monoclinic Ga2O3, Cl–C defect pair (ClO–CO), q = -1, 4-fold and 3-fold coordinated O sites, host O–Ga bond lengths 1.87–2.07 Å and 1.84–1.94 Å, respectively / DFT-r2SCAN / avg. Bader charge (2 Ga sites, 1.7 Å from defect center): 1.76 e / avg. Bader charge (2 O sites, 2.5 Å from defect center): -1.32 e / net atomic charge from Bader analysis for one Ga atom 2.6 Å from the center of the defect: 1.77 e / avg. Bader charge (2 O sites, 2.8 Å from defect center): -1.30 e / net atomic charge from Bader analysis for one Ga atom 3.3 Å from the center of the defect: 1.66 e / net atomic charge from Bader analysis for one Ga atom 3.4 Å from the center of the defect: 1.85 e
SrPd2P2 (I4/mmm), r2SCAN structure / DFT-PBEsol / v_F (Fermi-surface average): 6.57 ×10⁵ m/s
one W atom on free-standing monolayer 1H-WS2 with two S vacancies, one in each face and as close as they can be / rev-vdW-DF2 on r²SCAN+rVV10 geometries (remark: not checked against measurements) / penetration barrier through the sheet from the landing site: 3.23 eV
CaF2 (Fm-3m), Si on Ca's site / DFT-r2SCAN (remark: this charge state isn't settled) / d_NN(Si–F) at q = +2: 1.68 Å / Si displacement from the ideal lattice site, charge state +2: 0.51 Å / d_NN(Si–F) at q = 0: 1.96 Å / Si displacement from the ideal lattice site, charge state 0: 0.41 Å / d_NN(Si–F) at q = -1: 1.89 Å / Si displacement from the ideal lattice site, charge state -1: 0.86 Å